Simulation summary

Within MACE-MPA-0 (machine-learned potential), Cd4Bi6O13 (space group Amm2) is found to have a lowest optical phonon at the zone centre (negative if imaginary) of 32.44 cm⁻¹.